Computed values

Calculations on AlSbO₄ (aluminum antimonate) (space group I4₁md, No. 109) with DFT (r2SCAN) yield a clamped-ion permittivity ε∞ computed with the r2SCAN functional of 3.65.
With DFT (r2SCAN), we obtain for BiAu₄Ce (space group P6₃mc, No. 186) (remark: the magnetic order is undecided) a highest magnetic moment on any atom of 1.05 Bohr magnetons, a net magnetization of 0.00 T, an abs(P(EF)) of 0.0 % and an energy by which FM order is favored over the best competing order of 0.0 meV per magnetic atom.